DFT results

Formula	Symmetry	Case	Functional	Result
Br$_6$Cs$_2$IrK	Fm$\bar{3}$m, cubic	point defect Pd$_\text{Ir}$, 1/4 substitution	DFT (LDA)	total spin magnetic moment of the cell 1.004 μB; maximum site-projected spin moment 0.442 μB
Cd2AgInS4	Cm	-	DFT-PBEsol	average volume per atom 24 Å³ per atom
Ag$_6$AsO$_8$P	R3, rhombohedral	-	DFT (LDA)	electron effective mass 0.77 mₑ
(0001) Ni$_2$Sn$_3$ surface	P6$_3$/mmc, hexagonal	t$_{film}$ = 6.2 Å	DFT-HSE06	density of states within about 0.2 eV of the Fermi energy 0.399 states/eV per atom